Simulation summary

Formula	Space group	Method	Mean bond length between the O site and its 6 nearest neighbours [angstrom]
Ba4PtOI2	P2/m	r2SCAN meta-GGA	2.902